First-principles data

tetragonal Tl2NpF6 (#136); r²SCAN+U; mean Bader effective charge Q_B of Tl 0.91 e; mean Bader effective charge Q_B of Np 2.78 e; mean Bader effective charge Q_B of F -0.77 e
orthorhombic Ba2ZnAlF9 (#62); HSE06; calculated E_g 8.34 eV
monoclinic Hf3Fe2Ga4 (#12); r²SCAN; free-carrier plasma frequency 2.15 eV; rms band velocity at the Fermi level 2.69 ×10⁵ m/s; ρ_0λ product 31.2 ×10⁻¹⁶ Ω m²; min. plasma freq. 1.95 eV; Drude plasma energy (maximum over directions) 2.39 eV; resistivity–mean free path product along the best axis 26.3 ×10⁻¹⁶ Ω m²
Zn3Ga2Al (P63/mmc); r²SCAN; per-atom electron population of the occupied Al(3p) states 2.6; centre of gravity of the occupied Al 3p states with respect to the Fermi energy -4.56 eV
ZrTiAs (I4/mmm); r²SCAN; per-atom electron population of the occupied As(4p) states 3.8; centre of gravity of the occupied As 4p states with respect to the Fermi energy -4.26 eV
Y4N2S3 (Pnnm); r²SCAN; bulk/shear modulus ratio 1.72; longitudinal sound velocity v_L 5.53 km s⁻¹; v_t 3.17 km s⁻¹; average acoustic velocity 3.52 km s⁻¹; Debye characteristic temperature 384 K; minimum lattice thermal conductivity κ_min 0.89 W/(m K)
hexagonal RbCdAs (#194); r²SCAN+rVV10; enthalpy of formation -0.51 eV/atom
orthorhombic LiBi3O4I2 (#38); r²SCAN shifted to the HSE06 gap + SOC; refractive index at 589 nm for light polarized along a 2.83; index of refraction for b-polarized light (589 nm) 2.84; refractive index n_c at 589 nm 2.58
SrY4Se5 (C2/m); r²SCAN+rVV10; mean Bader effective charge Q_B of Sr 1.40 e; mean Bader effective charge Q_B of Y 1.70 e; mean Bader effective charge Q_B of Se -1.64 e
rhombohedral SrZnCr2O8 (#148); r²SCAN; electron effective mass in the ab plane 4.2 m_0; conduction-band effective mass along c 13 m_0
tetragonal MgPd4Al3 (#123); r²SCAN; width of the hyperbolic region 0.00 eV; absorptive part ε_2 of the interband dielectric function averaged from 800 to 2500 nm 6.2
K3ErSi3O8(OH)2 (Pnma); r²SCAN; hole mass parallel to the c-axis 4.8 m_0
orthorhombic Y3FeC3 (#63); r²SCAN; per-atom electron population of the occupied Y(4d) states 1.9; per-atom electron population of the occupied Fe(3d) states 6.6; centre of gravity of the occupied Fe 3d states with respect to the Fermi energy -3.25 eV; per-atom electron population of the occupied C(2p) states 3.3; centre of gravity of the occupied C 2p states with respect to the Fermi energy -2.75 eV
BaMgCrF7 (P21/c); r²SCAN+U; E_hull 8 meV atom⁻¹; density 4.46 g/cm3
BaHAsO4·H2O (Pbca); r²SCAN shifted to the HSE06 gap; long-wavelength refractive index 1.64; high-frequency dielectric constant 2.69; index of refraction at 589 nm 1.66; long-wavelength birefringence 0.013; refractive-index anisotropy at 589 nm 0.013; Abbe number V_d 61; vs expt.: BaHAsO4(H2O)1 (phase not stated): refractive index 1.635 (at 589 nm)
tetragonal Gd2ThMg (#123); r²SCAN; volume per atom 30.1 Å³/atom
K2ZnPH (P21/m); r²SCAN; valence-band separation E_v1 − E_v2 0.00 eV
Sr2ZnGaN (P21/m); r²SCAN; mean Bader effective charge Q_B of Sr 1.39 e; mean Bader effective charge Q_B of Zn -0.05 e; mean Bader effective charge Q_B of Ga -0.92 e; mean Bader effective charge Q_B of N -1.80 e
triclinic C9H10HoNO9 (#2); r²SCAN+rVV10; C44 19.8 GPa; C55 11.5 GPa; C66 19.7 GPa; C14 -2.8 GPa; C15 4.1 GPa; C16 -3.2 GPa
orthorhombic MgAu2Zn5 (#71); r²SCAN; absorption cross section per particle volume (C_abs/V) for a small sphere immersed in water, 400 to 700 nm 11 μm²/μm³; absorption cross section per particle volume (C_abs/V) for a small sphere immersed in water, 700 to 1350 nm 2.5 μm²/μm³
Ba2PdPt3 (R-3m); r²SCAN; L* value 81; colour parameter a* -9; CIELAB yellow-blue coordinate b* 14; CIE 1976 a,b chroma 16
triclinic C6H4O2NBr (#2); r²SCAN + SOC; energy separation of the spin-split valence bands 0.00 meV; spin-splitting parameter α of the valence band 0.00 eV Å; CB spin splitting 0.00 meV; CB spin-splitting coefficient α 0.00 eV Å
orthorhombic ScTiN (#62); r²SCAN; per-atom electron population of the occupied Sc(3d) states 1.7; centre of gravity of the occupied Sc 3d states with respect to the Fermi energy -1.98 eV; per-atom electron population of the occupied Ti(3d) states 2.7; centre of gravity of the occupied Ti 3d states with respect to the Fermi energy -2.03 eV; per-atom electron population of the occupied N(2p) states 4.2; centre of gravity of the occupied N 2p states with respect to the Fermi energy -4.85 eV
orthorhombic MnNi2Rh3 (#65); r²SCAN; largest spin magnetic moment in an atom-centered sphere 3.56 Bohr magnetons
Ag2AlSbTe4 (I-4); r²SCAN+rVV10; average volume of silver atoms by Bader partitioning 25.7 Å³; average volume of aluminum atoms by Bader partitioning 8.8 Å³; average volume of antimony atoms by Bader partitioning 33.2 Å³; average volume of tellurium atoms by Bader partitioning 43.4 Å³
tetragonal La2Au4ZnGe3 (#115); r²SCAN; mean Bader effective charge Q_B of La 1.65 e; mean Bader effective charge Q_B of Au -0.93 e; mean Bader effective charge Q_B of Zn 0.33 e; mean Bader effective charge Q_B of Ge 0.03 e
NdNi2Sb2 (I4/mmm); r²SCAN; reflectance at 450 nm 41 %; reflectance at 550 nm 49 %; reflectance at 633 nm 52 %; reflectance at 650 nm 52 %
Na2HoMoO4(PO4) (Ibca); r²SCAN shifted to the HSE06 gap (remark: 4f levels left out); photon energy at which the direct absorption coefficient reaches 1 μm⁻¹ 5.78 eV; calculated absorption threshold measured from the band-gap energy 0.03 eV; photon energy at which the direct absorption coefficient reaches 10 μm⁻¹ 6.04 eV; direct-transition absorption coefficient α(589 nm) 0.00 per μm; ideal solar cell efficiency for a 0.5 μm thick absorber with direct absorption only 0.0 %
Pb2CdOsO6 (P21/c); r²SCAN; saturation magnetisation μ_0M_s 0.17 T; electron spin polarisation at ε_F 100 %
triclinic C14H18N2O3S (#2); r²SCAN+rVV10; average volume of carbon atoms by Bader partitioning 9.0 Å³; average volume of hydrogen atoms by Bader partitioning 6.4 Å³; average volume of oxygen atoms by Bader partitioning 15.7 Å³; average volume of nitrogen atoms by Bader partitioning 13.0 Å³; average volume of sulfur atoms by Bader partitioning 30.4 Å³
tetragonal La2MgPd4Al3 (#115); r²SCAN; width of the hyperbolic region 0.00 eV; absorptive part ε_2 of the interband dielectric function averaged from 800 to 2500 nm 39
tetragonal SrZnGa3 (#119); r²SCAN; free-carrier plasma frequency 4.97 eV; rms band velocity at the Fermi level 8.81 ×10⁵ m/s; ρ_0λ product 18.6 ×10⁻¹⁶ Ω m²; min. plasma freq. 3.57 eV; Drude plasma energy (maximum over directions) 5.54 eV; resistivity–mean free path product along the best axis 15.7 ×10⁻¹⁶ Ω m²